formula  symmetry  case  theory  result
IrCoGeSi  P21  (001) surface, 9.6 Å film  PBE  density of states within about 0.2 eV of the Fermi level 0.757 states/eV per atom
Be₂YTaSi₂  P3̄m1, no. 164  Lu dopant on an Y site, substitution level 1/4  PBEsol  lattice constant a 3.703 Å; lattice constant c 7.273 Å; mean distance from the doped site to its 12 nearest neighbours 2.926 Å; change in volume per atom -0.792 %